Calculated properties

gaseous SbBr3, name: antimony tribromide by G0W0@ωB97X-D3(BJ)//ωB97X-D3(BJ) → E_B of occupied level 1 (numbered from the HOMO, degenerate levels grouped) 10.0 eV
zincblende ZnSe (F-43m, No. 216), H at an interstitial site (H_i), net magnetization 1 μB (q = 0), 0 μB (q = -1) by HISS (remark: one charge is never the lowest (negative U); one vibration describes it poorly; from an extrapolated curve; such barriers missed their lab check, and real ones can be far lower) → height of the crossing point above the initial-state minimum in the configuration coordinate diagram, hole capture at q = -1 0.14 eV